Calculated properties

1. MnAu<sub>3</sub> (No. 139): DFT (r2SCAN) (remark: not the ground state) elastic stiffness constant C<sub>13</sub> 129.9 GPa, elastic stiffness constant C<sub>33</sub> 162.8 GPa, elastic stiffness constant C<sub>44</sub> 43.84 GPa, largest local magnetic moment (spin contribution) 4.458 μ_B, isotropic Poisson ratio (VRH) 0.404, longitudinal wave velocity of the polycrystalline aggregate 3.354 km s⁻¹
2. Na2I3BrF2 (I4mm): DFT (PBEsol) elastic stiffness constant C<sub>13</sub> 6.88 GPa, elastic stiffness constant C<sub>33</sub> 36.66 GPa, elastic stiffness constant C<sub>44</sub> 5.57 GPa, isotropic Poisson ratio (VRH) 0.334
3. Cd<sub>3</sub>Zn<sub>5</sub>S<sub>6</sub>Te<sub>2</sub> (No. 156): DFT (r2SCAN) elastic stiffness constant C<sub>13</sub> 39.80 GPa, elastic stiffness constant C<sub>33</sub> 114.8 GPa, elastic stiffness constant C<sub>44</sub> 19.23 GPa, isotropic Poisson ratio (VRH) 0.330, longitudinal wave velocity of the polycrystalline aggregate 4.387 km s⁻¹, transverse acoustic velocity v<sub>T</sub> in polycrystalline form 2.209 km s⁻¹
4. Ca<sub>2</sub>SbH (No. 129): DFT (PBEsol) elastic stiffness constant C<sub>13</sub> 16.35 GPa, elastic stiffness constant C<sub>33</sub> 119.0 GPa, elastic stiffness constant C<sub>44</sub> 25.63 GPa, isotropic Poisson ratio (VRH) 0.204, longitudinal wave velocity of the polycrystalline aggregate 4.852 km s⁻¹, transverse acoustic velocity v<sub>T</sub> in polycrystalline form 2.960 km s⁻¹
5. Hf<sub>2</sub>FeN (No. 194): DFT (PBEsol) elastic stiffness constant C<sub>13</sub> 104.7 GPa, elastic stiffness constant C<sub>33</sub> 358.1 GPa, elastic stiffness constant C<sub>44</sub> 81.43 GPa, largest local magnetic moment (spin contribution) 1.050 μ_B, isotropic Poisson ratio (VRH) 0.274, longitudinal wave velocity of the polycrystalline aggregate 5.019 km s⁻¹
6. strontium orthosilicate (No. 139): BEEF-vdW elastic stiffness constant C<sub>13</sub> 78.88 GPa, elastic stiffness constant C<sub>33</sub> 217.8 GPa, elastic stiffness constant C<sub>44</sub> 71.82 GPa, isotropic Poisson ratio (VRH) 0.238, longitudinal wave velocity of the polycrystalline aggregate 6.617 km s⁻¹, transverse acoustic velocity v<sub>T</sub> in polycrystalline form 3.880 km s⁻¹
7. Bi<sub>3</sub>O<sub>4</sub>I (No. 123): DFT (r2SCAN) elastic stiffness constant C<sub>13</sub> 34.20 GPa, elastic stiffness constant C<sub>33</sub> 75.98 GPa, elastic stiffness constant C<sub>44</sub> 25.08 GPa, isotropic Poisson ratio (VRH) 0.276, longitudinal wave velocity of the polycrystalline aggregate 3.614 km s⁻¹, transverse acoustic velocity v<sub>T</sub> in polycrystalline form 2.009 km s⁻¹
8. VCu<sub>3</sub> (No. 194): HISS (remark: not the ground state) elastic stiffness constant C<sub>13</sub> 53.15 GPa, elastic stiffness constant C<sub>33</sub> 205.4 GPa, elastic stiffness constant C<sub>44</sub> 36.98 GPa, largest local magnetic moment (spin contribution) 2.506 μ_B, isotropic Poisson ratio (VRH) 0.316, longitudinal wave velocity of the polycrystalline aggregate 4.759 km s⁻¹
9. Zn2HfSiO6 (R3): DFT (PBEsol) elastic stiffness constant C<sub>13</sub> 143.1 GPa, elastic stiffness constant C<sub>44</sub> 107.2 GPa, transverse acoustic velocity v<sub>T</sub> in polycrystalline form 3.824 km s⁻¹, Debye temperature Θ<sub>D</sub> from the average sound velocity 590.9 K
10. KZnInCl6 (P312): DFT (r2SCAN) elastic stiffness constant C<sub>13</sub> 14.00 GPa, elastic stiffness constant C<sub>33</sub> 18.43 GPa, elastic stiffness constant C<sub>44</sub> 8.99 GPa, isotropic Poisson ratio (VRH) 0.312, longitudinal wave velocity of the polycrystalline aggregate 3.373 km s⁻¹, transverse acoustic velocity v<sub>T</sub> in polycrystalline form 1.763 km s⁻¹
11. Cs<sub>2</sub>Rb<sub>2</sub>HgSb<sub>2</sub> (No. 166): DFT (PBEsol) elastic stiffness constant C<sub>13</sub> 6.54 GPa, elastic stiffness constant C<sub>33</sub> 28.87 GPa, elastic stiffness constant C<sub>44</sub> 2.46 GPa, isotropic Poisson ratio (VRH) 0.326, longitudinal wave velocity of the polycrystalline aggregate 2.070 km s⁻¹, transverse acoustic velocity v<sub>T</sub> in polycrystalline form 1.052 km s⁻¹
12. LiZnBN<sub>2</sub> (No. 119): DFT (LDA) elastic stiffness constant C<sub>13</sub> 93.04 GPa, elastic stiffness constant C<sub>33</sub> 250.8 GPa, elastic stiffness constant C<sub>44</sub> 7.36 GPa, isotropic Poisson ratio (VRH) 0.397, longitudinal wave velocity of the polycrystalline aggregate 6.612 km s⁻¹, transverse acoustic velocity v<sub>T</sub> in polycrystalline form 2.729 km s⁻¹